Computed values

gaseous PF2Br, name: bromodifluorophosphine by G0W0@ωB97X-D3(BJ)//ωB97X-D3(BJ) => negative of the energy of occupied level 1 relative to vacuum, counted from the highest, degenerate levels grouped 11.0 eV, negative of the energy of occupied level 2 relative to vacuum, counted from the highest, degenerate levels grouped 11.6 eV, negative of the energy of occupied level 3 relative to vacuum, counted from the highest, degenerate levels grouped 11.8 eV, negative of the energy of occupied level 4 relative to vacuum, counted from the highest, degenerate levels grouped 15.1 eV, negative of the energy of occupied level 5 relative to vacuum, counted from the highest, degenerate levels grouped 16.1 eV, negative of the energy of occupied level 6 relative to vacuum, counted from the highest, degenerate levels grouped 16.7 eV
gaseous Hf(EtCp)(NMe2)2, name: bis(dimethylamido)(ethylcyclopentadienyl)hafnium by G0W0@ωB97X-D3(BJ)//ωB97X-D3(BJ) (remark: not checked against measurements) => negative of the energy of occupied level 1 relative to vacuum, counted from the highest, degenerate levels grouped 5.4 eV, negative of the energy of occupied level 2 relative to vacuum, counted from the highest, degenerate levels grouped 7.8 eV, negative of the energy of occupied level 3 relative to vacuum, counted from the highest, degenerate levels grouped 8.2 eV, negative of the energy of occupied level 4 relative to vacuum, counted from the highest, degenerate levels grouped 8.6 eV, negative of the energy of occupied level 5 relative to vacuum, counted from the highest, degenerate levels grouped 8.8 eV, negative of the energy of occupied level 6 relative to vacuum, counted from the highest, degenerate levels grouped 10.9 eV
gaseous Si(NiPr2), name: (diisopropylamido)silicon by G0W0@ωB97X-D3(BJ)//ωB97X-D3(BJ) (remark: not checked against measurements) => negative of the energy of occupied level 1 relative to vacuum, counted from the highest, degenerate levels grouped 6.5 eV, negative of the energy of occupied level 2 relative to vacuum, counted from the highest, degenerate levels grouped 9.2 eV, negative of the energy of occupied level 3 relative to vacuum, counted from the highest, degenerate levels grouped 9.7 eV, negative of the energy of occupied level 4 relative to vacuum, counted from the highest, degenerate levels grouped 10.3 eV, negative of the energy of occupied level 5 relative to vacuum, counted from the highest, degenerate levels grouped 12.1 eV, negative of the energy of occupied level 6 relative to vacuum, counted from the highest, degenerate levels grouped 12.3 eV
gaseous Mo(MeCp)2, name: bis(methylcyclopentadienyl)molybdenum by G0W0@ωB97X-D3(BJ)//ωB97X-D3(BJ) (remark: not checked against measurements) => negative of the energy of occupied level 1 relative to vacuum, counted from the highest, degenerate levels grouped 5.6 eV, negative of the energy of occupied level 2 relative to vacuum, counted from the highest, degenerate levels grouped 6.4 eV, negative of the energy of occupied level 3 relative to vacuum, counted from the highest, degenerate levels grouped 6.7 eV, negative of the energy of occupied level 4 relative to vacuum, counted from the highest, degenerate levels grouped 6.8 eV, negative of the energy of occupied level 5 relative to vacuum, counted from the highest, degenerate levels grouped 8.2 eV, negative of the energy of occupied level 6 relative to vacuum, counted from the highest, degenerate levels grouped 8.4 eV
gaseous Fe(CO)3(CNMe), name: tricarbonyl(methyl isocyanide)iron by G0W0@ωB97X-D3(BJ)//ωB97X-D3(BJ) (remark: not checked against measurements; a ground state's spin is unsure) => negative of the energy of occupied level 1 relative to vacuum, counted from the highest, degenerate levels grouped 6.8 eV, negative of the energy of occupied level 2 relative to vacuum, counted from the highest, degenerate levels grouped 7.1 eV, negative of the energy of occupied level 3 relative to vacuum, counted from the highest, degenerate levels grouped 7.4 eV, negative of the energy of occupied level 4 relative to vacuum, counted from the highest, degenerate levels grouped 7.8 eV, negative of the energy of occupied level 5 relative to vacuum, counted from the highest, degenerate levels grouped 8.3 eV, negative of the energy of occupied level 6 relative to vacuum, counted from the highest, degenerate levels grouped 13.5 eV
gaseous BMe2(tBu), name: (tert-butyl)dimethylborane by G0W0@ωB97X-D3(BJ)//ωB97X-D3(BJ) => negative of the energy of occupied level 1 relative to vacuum, counted from the highest, degenerate levels grouped 10.1 eV, negative of the energy of occupied level 2 relative to vacuum, counted from the highest, degenerate levels grouped 10.8 eV, negative of the energy of occupied level 3 relative to vacuum, counted from the highest, degenerate levels grouped 11.7 eV, negative of the energy of occupied level 4 relative to vacuum, counted from the highest, degenerate levels grouped 12.0 eV, negative of the energy of occupied level 5 relative to vacuum, counted from the highest, degenerate levels grouped 13.1 eV, negative of the energy of occupied level 6 relative to vacuum, counted from the highest, degenerate levels grouped 13.5 eV
gaseous HfCl, name: hafnium monochloride by G0W0@ωB97X-D3(BJ)//ωB97X-D3(BJ) (remark: not checked against measurements) => negative of the energy of occupied level 1 relative to vacuum, counted from the highest, degenerate levels grouped 6.9 eV, negative of the energy of occupied level 2 relative to vacuum, counted from the highest, degenerate levels grouped 7.1 eV, negative of the energy of occupied level 3 relative to vacuum, counted from the highest, degenerate levels grouped 7.7 eV, negative of the energy of occupied level 4 relative to vacuum, counted from the highest, degenerate levels grouped 12.2 eV, negative of the energy of occupied level 5 relative to vacuum, counted from the highest, degenerate levels grouped 13.2 eV, negative of the energy of occupied level 6 relative to vacuum, counted from the highest, degenerate levels grouped 24.5 eV
gaseous YFCl2, name: dichlorofluoroyttrium by G0W0@ωB97X-D3(BJ)//ωB97X-D3(BJ) (remark: not checked against measurements) => negative of the energy of occupied level 1 relative to vacuum, counted from the highest, degenerate levels grouped 11.8 eV, negative of the energy of occupied level 2 relative to vacuum, counted from the highest, degenerate levels grouped 12.0 eV, negative of the energy of occupied level 3 relative to vacuum, counted from the highest, degenerate levels grouped 12.3 eV, negative of the energy of occupied level 4 relative to vacuum, counted from the highest, degenerate levels grouped 12.8 eV, negative of the energy of occupied level 5 relative to vacuum, counted from the highest, degenerate levels grouped 14.7 eV, negative of the energy of occupied level 6 relative to vacuum, counted from the highest, degenerate levels grouped 24.1 eV